With HSE06 on r²SCAN geometries, we obtain for ZnO (P63mc) at a doping level of 2.6×10²¹ cm⁻³ (6.25% substitution of Zn by Sn) (non-SOC calculation, ordered array of neutral impurities, host at its undoped r2SCAN lattice constants) (remark: not checked against measurements) a calculated mean energy of the Sn s level in the gap (above the valence band edge) of 1.80 eV, a calculated bottom of the Sn s level in the gap (above the valence band edge) of 1.73 eV, a calculated top of the Sn s level in the gap (above the valence band edge) of 2.00 eV, a filling of the Sn s level in the gap of 100 % and a share on Sn of the Sn s level in the gap of 30 %.